crystal & space group & case & theory & remark & r_min(Fe–As), charge state q = +2 [Å] \\
\hline
cubic InAs & F-43m & Fe interstitial defect & DD-RSH-CAM & this charge state isn't settled & 2.60 \\